Calculated properties

| compound | space group | experiment | functional | birefringence | refractive index |
|---|---|---|---|---|---|
| orthorhombic MgAl2TiN4 | Pmn2_1 | - | r2SCAN, of the electrons alone, at long wavelengths | 0.092 | 2.261 |
| orthorhombic ordered Cd0.5Zn0.5As2 | F222 | - | r2SCANh, of the electrons alone, at long wavelengths | 0.239 | 3.471 |
| monoclinic RhSiTe | P2_1/c | - | HSEsol, of the electrons alone, at long wavelengths | 0.497 | 4.206 |
| rhombohedral Ba3Tm4O9 | R32 | - | HSE06, of the electrons alone, at long wavelengths | 0.026 | 1.922 |
| orthorhombic Ca2GaAlO5 | Ima2 | - | r2SCAN, of the electrons alone, at long wavelengths | 0.054 | 1.850 |
| orthorhombic Na2LiMnF5 | Ima2 | - | HSE06, on the structure from r2SCAN+U, of the electrons alone, at long wavelengths | 0.008 | 1.391 |
| cubic LiBiS2 | Fd-3m | - | r2SCAN, of the electrons alone, at long wavelengths | 0.000 | 2.920 |
| orthorhombic Sr2PaP3 | Immm | - | r2SCAN, of the electrons alone, at long wavelengths | 0.555 | 3.272 |
| monoclinic La2Ti3O9 | C2/m | - | r2SCANh, of the electrons alone, at long wavelengths | 0.012 | 2.325 |
| delafossite CuScO2 | R-3m | - | r2SCAN+U, of the electrons alone, at long wavelengths | 0.142 | 2.240 |
| orthorhombic Ba3Ti2O7 | Fmm2 | - | r2SCAN, of the electrons alone, at long wavelengths | 0.044 | 2.209 |
| tetragonal ZnAl2SnN4 | I-42m | - | r2SCAN, of the electrons alone, at long wavelengths | 0.007 | 2.308 |
| Hf3Ni3Sb4 | I-43d | - | r2SCAN, of the electrons alone, at long wavelengths | 0.000 | 5.306 |
| wurtzite ZnTe | P63mc | ZnTe (zincblende, F-43m): refractive index = 2.8 (at 1030 nm) | HSEsol, of the electrons alone, at long wavelengths | 0.026 | 2.705 |
| tetragonal SiO2 | I-42d | SiO2 (amorphous): refractive index = 1.46 (glass); SiO2 (phase not stated): size of the birefringence = 0.009 | r2SCAN, of the electrons alone, at long wavelengths | 0.003 | 1.466 |
| CsTaO3 | Pbcm | - | PBE0, of the electrons alone, at long wavelengths | 0.033 | 1.659 |
| rhombohedral Li2MgSn2Te4 | R-3m | - | r2SCAN, of the electrons alone, at long wavelengths | 0.324 | 3.467 |
| orthorhombic NiTa2O6 | Pbcn | - | HSE06, on the structure from r2SCAN+U, of the electrons alone, at long wavelengths | 0.075 | 2.129 |
| monoclinic K2CdSnTeSeS2 | Cm | - | r2SCANh, of the electrons alone, at long wavelengths | 0.428 | 2.219 |
| CdGaAlSiAs4 | I-4 | - | r2SCANh, of the electrons alone, at long wavelengths | 0.009 | 3.139 |
| K3TaSeS3 | R3m | - | r2SCAN, of the electrons alone, at long wavelengths | 0.004 | 1.949 |
| tetragonal Rb2ZrAs2 | P-4m2 | - | r2SCAN, of the electrons alone, at long wavelengths | 0.685 | 2.770 |
| orthorhombic K2CdGeSe2S2 | Fmm2 | - | r2SCANh, of the electrons alone, at long wavelengths | 0.342 | 2.130 |
| cubic ScGa7P8 | F-43m | - | r2SCANh, of the electrons alone, at long wavelengths | 0.000 | 3.004 |